First-principles data

Within PBEsol, a neutral vacant vanadium site (Va_V) in hexagonal VS [P-6m2] (36-atom host supercell) is found to have a density of electronic states g(E) within roughly 0.4 eV on either side of the Fermi level of 0.653 states/eV per atom.